Computed values

| Crystal | Space group | System | Functional | Remark | Result |
|---|---|---|---|---|---|
| MgSnZr6 | P-6m2 | - | DFT (r2SCAN) | - | average DOS within approximately ±0.4 eV of the Fermi level 0.845 states/eV per atom |
| ordered In0.625Ga0.375Te | I4/mmm | neutral V(In) (site 1 of 2), 32 atoms per supercell | DFT-PBEsol | - | average DOS within approximately ±0.4 eV of the Fermi level 0.382 states/eV per atom |
| Cr3Nb2Si | P6_3/mmc | Ta(Nb), x_Ta = 8.33% | BEEF-vdW | - | average DOS within approximately ±0.4 eV of the Fermi level 0.631 states/eV per atom |
| Al15GaHf4Ti4 | Imm2 | dopants close together | hybrid DFT (HSE06) | - | average DOS within approximately ±0.4 eV of the Fermi level 0.248 states/eV per atom |
| HfRh4Zn2Si | P4/mmm | - | OFR2 | - | average DOS within approximately ±0.4 eV of the Fermi level 0.249 states/eV per atom |
| Hf2NbPd9 | P4/mmm | neutral V(Hf), 24 atoms per supercell | DFT-PBEsol | - | average DOS within approximately ±0.4 eV of the Fermi level 0.303 states/eV per atom |
| ferric oxide | R-3c | Sb(Fe), 1 in every 16 substituted | DFT-PBEsol | - | average DOS within approximately ±0.4 eV of the Fermi level 0.728 states/eV per atom; degree of spin polarisation around EF -61.40 %; total magnetic moment per cell 16.97 μ_B; maximum site-projected spin moment 3.240 μ_B |
| GeIrNi7Si7 | Pm | Mn(Ni) (site 3 of 7), x_Mn = 14.3% | DFT-PBEsol | - | average DOS within approximately ±0.4 eV of the Fermi level 0.325 states/eV per atom |
| Pd5CuSn2 | Pbam | neutral Sn vacancy, 32-atom cell | HSE03 | - | average DOS within approximately ±0.4 eV of the Fermi level 0.217 states/eV per atom |
| Cu6PdRh | P4/mmm | neutral V(Cu) (next to 8 Cu and 4 Pd), 32 atoms per supercell | r2SCAN+SOC | - | average DOS within approximately ±0.4 eV of the Fermi level 0.650 states/eV per atom |
| CaMg4Rh | Pmma | neutral Mg(Ca), 24 atoms per supercell | optB86b-vdW | - | average DOS within approximately ±0.4 eV of the Fermi level 0.516 states/eV per atom |
| Cr5MgSe8 | I-4m2 | Cl(Se) (next to 4 Cr), 1 in every 16 substituted | DFT (LDA) | - | average DOS within approximately ±0.4 eV of the Fermi level 0.296 states/eV per atom; degree of spin polarisation around EF 96.32 %; total magnetic moment per cell 33 μ_B; maximum site-projected spin moment 3.838 μ_B |
| BaGaZn | Pnma | neutral V(Zn), 24 atoms per supercell | DFT-PBEsol | - | average DOS within approximately ±0.4 eV of the Fermi level 0.640 states/eV per atom |
| O4TiW | Pmc2_1 | N(O) (next to 2 W), 1 in every 16 substituted | hybrid DFT (HSE06) | - | average DOS within approximately ±0.4 eV of the Fermi level 0.118 states/eV per atom |
| Ag3Mg2Sc3 | P-1 | neutral Ag(Sc) (next to 6 Ag, 4 Mg and 4 Sc), 32 atoms per supercell | HISS | - | average DOS within approximately ±0.4 eV of the Fermi level 0.474 states/eV per atom |
| Rh2NiPtGe2 | P-4m2 | - | vdW-DF2 | - | average DOS within approximately ±0.4 eV of the Fermi level 0.523 states/eV per atom; RhPtGe–RhNiGe mixing energy (F-43m endmembers as reference) 9.942 meV/atom |
| Y2HfN3 | P-3m1 | Zr substituting for Hf, 1 in 4 | vdW-DF-cx | - | average DOS within approximately ±0.4 eV of the Fermi level 0.189 states/eV per atom |
| NbS6SnV | P3m1 | P(S) (site 5 of 6), x_P = 16.7% | r2SCAN+D3(BJ) | - | average DOS within approximately ±0.4 eV of the Fermi level 0.352 states/eV per atom; degree of spin polarisation around EF 60.18 %; total magnetic moment per cell 1.048 μ_B; maximum site-projected spin moment 1.266 μ_B |
| CrCu3Se4 | P-43m | - | v2-sregTM | - | average DOS within approximately ±0.4 eV of the Fermi level 0.363 states/eV per atom; degree of spin polarisation around EF 67.51 %; maximum site-projected spin moment 1.459 μ_B |
| TaIr | I41/amd | Ti substituting for Ta, 1 in 18 | DFT (r2SCAN) | - | average DOS within approximately ±0.4 eV of the Fermi level 0.517 states/eV per atom |
| GeInLa3 | Fmmm | Zn(In), 1 in every 6 substituted | r2SCAN+SOC | - | average DOS within approximately ±0.4 eV of the Fermi level 0.783 states/eV per atom |
| ordered In0.75Ga0.25Te | Cmmm | neutral Te(Ga), 32 atoms per supercell | hybrid DFT (HSE06) | - | average DOS within approximately ±0.4 eV of the Fermi level 0.366 states/eV per atom |
| HfNbRh6 | P-6m2 | - | DFT-PBEsol | - | average DOS within approximately ±0.4 eV of the Fermi level 0.823 states/eV per atom |
| PtGaSi | P4/nmm | - | AM05 | - | average DOS within approximately ±0.4 eV of the Fermi level 0.323 states/eV per atom |
| Mo4NbTa4V3W4 | Amm2 | - | DFT-PBEsol | - | average DOS within approximately ±0.4 eV of the Fermi level 0.755 states/eV per atom; TaNbWMo–TaVWMo mixing energy (Cmmm endmembers as reference) 6.632 meV/atom |
| C2N5Nb6W | P1 | neutral V(Nb) (site 1 of 6), 28 atoms per supercell | DFT (LDA) | doubtful: the average over energy may be far from the value at the Fermi level itself, and can even change the other way | average DOS within approximately ±0.4 eV of the Fermi level 0.319 states/eV per atom |
| CoGa5Sr | P4/mmm | Ba(Sr), 1 in every 4 substituted | hybrid DFT (HSE06) | - | average DOS within approximately ±0.4 eV of the Fermi level 0.329 states/eV per atom |
| AgCuAl3 | P-3m1 | - | DFT-PBEsol | - | average DOS within approximately ±0.4 eV of the Fermi level 0.296 states/eV per atom |
| Ge5NbSi3Ti3 | P2 | neutral V(Si) (next to 5 Ge, 1 Nb, 4 Si and 4 Ti), 36 atoms per supercell | WC | - | average DOS within approximately ±0.4 eV of the Fermi level 0.423 states/eV per atom |
| Fe4MnTi | F-43m | - | r2SCAN+rVV10 | doubtful | average DOS within approximately ±0.4 eV of the Fermi level 0.624 states/eV per atom; degree of spin polarisation around EF 1.89 %; maximum site-projected spin moment 3.631 μ_B |
| BiLa6Sb3Te2 | P-1 | K(La) (next to 1 Bi, 3 Sb and 2 Te), 1 in every 18 substituted | DFT (r2SCAN) | - | average DOS within approximately ±0.4 eV of the Fermi level 0.330 states/eV per atom |
| Pt2Al | Pnma | - | WC | - | average DOS within approximately ±0.4 eV of the Fermi level 0.368 states/eV per atom |